1. LiYC (space group F-43m): DFT-PBEsol CBM effective mass 1.43 m0
2. B1 cesium fluoride, -0.8% axial strain in the [001] direction: DFT-r2SCAN CBM effective mass 0.41 m0
3. ordered Cd<sub>0.8</sub>Zn<sub>0.2</sub>S<sub>0.8</sub>Te<sub>0.2</sub> (space group I-4m2): AM05+U CBM effective mass 0.10 m0
4. Ba<sub>3</sub>Zn<sub>3</sub>SbAs<sub>2</sub>H<sub>3</sub> (space group R3): r²SCAN+SOC CBM effective mass 0.19 m0